DFT results

## SrCu2Al3 (space group Cmcm)
PBEsol+D3 results
density of states within about 0.4 eV of the Fermi level: 0.247 states/eV per atom

## hexagonal YPt3Ni2 (space group P6/mmm), neutral Ni vacancy (V_Ni), 36-atom host supercell
r2SCAN results
density of states within about 0.4 eV of the Fermi level: 0.825 states/eV per atom

## monoclinic In4HgSeTe2 (space group P2/m)
PBEsol results
density of states within about 0.4 eV of the Fermi level: 0.385 states/eV per atom

## TaSi2 (space group P3112), Sb substituting for Ta, 1 in 9
PBEsol results
density of states within about 0.4 eV of the Fermi level: 0.316 states/eV per atom

## PdSnF6 (space group P-31c)
r2SCAN+rVV10 results
density of states within about 0.4 eV of the Fermi level: 0.636 states/eV per atom

## Ba3YFe2O9 (space group P-3m1), neutral Ba interstitial, 30-atom cell
TASK results
density of states within about 0.4 eV of the Fermi level: 0.060 states/eV per atom
spin polarisation near the Fermi level: 81.72 %
net spin moment of the cell: 16 μB
largest spin moment on one atom: 3.945 μB

## hexagonal SrAu3Ag2 (space group P6/mmm), neutral Au vacancy (V_Au), 36-atom host supercell
r2SCAN+SOC results
density of states within about 0.4 eV of the Fermi level: 0.351 states/eV per atom

## VFeRh14 (space group P4/mmm)
PBEsol results
density of states within about 0.4 eV of the Fermi level: 1.195 states/eV per atom
spin polarisation near the Fermi level: 3.64 %
largest spin moment on one atom: 2.811 μB

## orthorhombic Ni3Cu5 (space group Fmmm)
PBEsol results
density of states within about 0.4 eV of the Fermi level: 1.081 states/eV per atom

## tetragonal Eu2Rh2Al8Si3Ge (space group I4mm)
PBEsol results
density of states within about 0.4 eV of the Fermi level: 0.608 states/eV per atom
spin polarisation near the Fermi level: 61.55 %
largest spin moment on one atom: 6.504 μB
energy of mixing from EuRhAl4Si2 and EuRhAl4Ge2 in the P4/mmm structure: 0.513 meV/atom

## CuAgCl8 (space group C2)
SOGGA11 results
density of states within about 0.4 eV of the Fermi level: 0.457 states/eV per atom

## ScVPd14 (space group P4/mmm), neutral Pd vacancy (site 1 of 5), 32-atom cell
PBEsol results
density of states within about 0.4 eV of the Fermi level: 1.169 states/eV per atom
spin polarisation near the Fermi level: 7.17 %
net spin moment of the cell: 1.655 μB
largest spin moment on one atom: 0.784 μB

## tetragonal UAsTe (space group P4/nmm), Se dopant on a Te site (Se_Te), site fraction 1/8
rVV10 results
density of states within about 0.4 eV of the Fermi level: 1.558 states/eV per atom
spin polarisation near the Fermi level: 80.41 %
net spin moment of the cell: 18.81 μB
largest spin moment on one atom: 2.133 μB

## Fe2ZnAl (space group I-4m2), Cd substituting for Zn, 1 in 9
PBEsol results
density of states within about 0.4 eV of the Fermi level: 0.704 states/eV per atom
spin polarisation near the Fermi level: -36.65 %
net spin moment of the cell: 37.56 μB
largest spin moment on one atom: 2.208 μB

## cubic TaCo7 (space group Fm-3m), neutral antisite Co on the Ta sublattice (Co_Ta), 32-atom host supercell
r2SCAN+rVV10 results
density of states within about 0.4 eV of the Fermi level: 0.758 states/eV per atom
spin polarisation near the Fermi level: -65.26 %
net spin moment of the cell: 44.6 μB
largest spin moment on one atom: 2.085 μB

## tetragonal Sr2PdIn2Sn4 (space group I4/mmm), Ba dopant on a Sr site (Ba_Sr), site fraction 1/8
PBEsol results
density of states within about 0.4 eV of the Fermi level: 0.477 states/eV per atom

## hexagonal Ti3Ta2Ge3 (space group P63/mcm), neutral Ge vacancy (V_Ge), 32-atom host supercell
LAK results
density of states within about 0.4 eV of the Fermi level: 0.630 states/eV per atom

## orthorhombic SnSi5CGe5 (space group Pmm2)
PBEsol results
density of states within about 0.4 eV of the Fermi level: 0.152 states/eV per atom

## Au4AgCu2 (space group Pbam), Pd substituting for Au (12-fold site), 1 in 16
PBEsol results
density of states within about 0.4 eV of the Fermi level: 0.320 states/eV per atom

## Ti6Ir7Al16 (space group Fm-3m), neutral Ti vacancy, 29-atom cell
r2SCAN results
density of states within about 0.4 eV of the Fermi level: 0.522 states/eV per atom

## rhombohedral CaAuBi (space group R-3m), neutral antisite Au on the Bi sublattice (Au_Bi), 24-atom host supercell
rSCAN results
density of states within about 0.4 eV of the Fermi level: 0.179 states/eV per atom

## orthorhombic Ni5Al (space group Cmmm), Zn dopant on an Al site (Zn_Al), site fraction 1/6
HSE06 results
density of states within about 0.4 eV of the Fermi level: 0.291 states/eV per atom
spin polarisation near the Fermi level: -22.64 %
net spin moment of the cell: 18 μB
largest spin moment on one atom: 0.808 μB

## FeSn2 (space group Fmmm), Cd substituting for Sn (site 2 of 2), 1 in 24
LDA results
density of states within about 0.4 eV of the Fermi level: 0.555 states/eV per atom
net spin moment of the cell: 0.000 μB
largest spin moment on one atom: 1.988 μB

## Hf5Zr2N2 (space group C2/m), O substituting for N, 1 in 8
r2SCAN results
density of states within about 0.4 eV of the Fermi level: 0.798 states/eV per atom

## 2H-NbS2 (space group P63/mmc), F substituting for S, 1 in 16
r2SCAN+SOC results
remark: doubtful: the cells may differ in a second way, such as a distortion that only some of them made, so their differences needn't come from the stated change
density of states within about 0.4 eV of the Fermi level: 0.573 states/eV per atom

## trigonal NbW3Mo2C3 (space group P3m1), neutral W vacancy (V_W) (site 3 of 3), 36-atom host supercell
r2SCAN results
density of states within about 0.4 eV of the Fermi level: 0.416 states/eV per atom

## rhombohedral HfTi7C4N4 (space group R3m), Bi dopant on a Ti site (Bi_Ti) (site 6 of 7), 14.3% Bi doping
r2SCAN results
remark: doubtful
density of states within about 0.4 eV of the Fermi level: 0.187 states/eV per atom

## Hf2ZrTiTe8, neutral Te vacancy (V_Te) (next to 2 Hf and 1 Ti) in a sheet, 36-atom host supercell
TM results
density of states within about 0.4 eV of the Fermi level: 0.422 states/eV per atom

## mitrofanovite Pt3Te4 (space group R-3m), Al dopant on a Pt site (Al_Pt) (next to 3 Pt and 3 Te), site fraction 1/12
LDA results
density of states within about 0.4 eV of the Fermi level: 0.387 states/eV per atom

## hexagonal La2AgSi3 (space group P-6m2), neutral La vacancy (V_La), 24-atom host supercell
vdW-DF-cx results
density of states within about 0.4 eV of the Fermi level: 0.603 states/eV per atom

## orthorhombic triiron tetraoxide (space group Amm2), Pt dopant on a Fe site (Pt_Fe) (site 1 of 2), site fraction 1/18
PBEsol results
remark: doubtful: it relaxed to a cell whose proportions differ from the given one's by over 8%
density of states within about 0.4 eV of the Fermi level: 0.578 states/eV per atom
spin polarisation near the Fermi level: 1.46 %
net spin moment of the cell: 4.326 μB
largest spin moment on one atom: 3.586 μB

## cubic LaYAgZn (space group F-43m), Ni dopant on an Ag site (Ni_Ag), site fraction 1/8
LDA results
density of states within about 0.4 eV of the Fermi level: 1.007 states/eV per atom